r2SCAN+D3(BJ) predicts that orthorhombic BSeCl in Amm2, #38 (remark: without LO-TO splitting) has a highest zone-center phonon of 989 cm-1.
r²SCAN gives monoclinic ZnAg₂SiSSe₃ in Cm, #8 (remark: without LO-TO splitting) a highest zone-center phonon of 466 cm-1.